DFT results

DFT-r2SCAN gives Y₂Pd₂CdHgGe₄ in C222, no. 21 (remark: doubtful: the cell and its end members may not have kept one structure) a formation energy referenced to the I4̄m2 phases of YPdCdGe₂ and YPdHgGe₂ of 1.734 meV/atom.